First-principles data

NbSn (P6/mmm, hexagonal) (spin-orbit: if heavy) was studied in the Boltzmann equation for a metal (r2SCAN, scaled by Ziman's formula, with PBEsol's spin-orbit correction), where its phonon contribution to the resistivity at 77 K from Ziman's formula with the r2SCAN functional and any spin-orbit coupling (SOC) correction equals 6.68 micro-ohm cm.
Within the Bethe-Salpeter equation (on r2SCAN's bands), KMg2ScS4 (P-3m1, trigonal) (gap: G0W0) is found to have a BSE binding energy of the lowest singlet exciton of 0.607 eV, an energy of the first bright exciton relative to the lowest singlet of 60 meV, an energy of the first non-dark singlet exciton relative to the lowest singlet of 60 meV, a total oscillator strength of the lowest bright exciton of 1.92 per nm³, a lowest bright exciton oscillator strength for optimally polarised light of 2.9 per nm³ and a singlet–triplet exchange splitting of the lowest exciton of 34.4 meV.
VO2 (I4/m) was studied in r²SCAN, where its formation energy from the elements equals -2.56 eV atom⁻¹. Experimentally, V2O4 (P21/c) has a formation enthalpy of -342 kcal/mol, or -2.47 eV/atom (298 K).
Within GGA-PBEsol, Fe2CoCuBe4 (P4/mmm, tetragonal) is found to have an electron-phonon resistivity at room temperature along the direction of highest conductivity of 15.67 micro-ohm cm, an absolute value of the average spin polarisation of the phonon-limited current of 0.00 % and a maximum spin polarization of the phonon-limited current over all directions of 0.00 %.
the (210) K2IrTaO6 surface (Fm-3m, cubic) was studied in r²SCAN, where its surface energy σ equals 1.18 J/m^2.
SrCaAlVO6 (F-43m) was studied in G0W0 with spin-orbit coupling, where its computed band-gap energy equals 2.71 eV.
Within r²SCAN, Ti2V5C4N3 (R-3m, rhombohedral) is found to have a bulk elastic modulus of 312 GPa.
the (100) ZnSb2 surface (P21/c, monoclinic) was studied in r²SCAN, where its surface energy σ equals 0.29 J/m^2.